Crystal  System  Method  Remark  log10 of the probability of reaction per impinging gas molecule at 300 °C, provided the layer does not block it
reaction Ru(EtCp)2* → Ru(cyclo[C(CHCH3)CHCHCHCH])(EtCp)* + H* on Ru(0001) precovered with 3.8 CO per nm²  1.59 nm² cell  harmonic transition-state theory on rev-vdW-DF2  this method missed its lab check on clean surfaces' barriers; any barrier to entering the layer is left out; may be too fast, as any rise to the separated fragments isn't counted  0.0